Simulation summary

Crystal	Space group	Case	Functional	E_g (HSE06 starting point for G₀W₀) [eV]
Na2Ni3O5	No. 2	start: HSE06	DFT (HSE06)	0.95
Ba2MnTiO5	No. 46	start: HSE06	DFT (HSE06)	2.41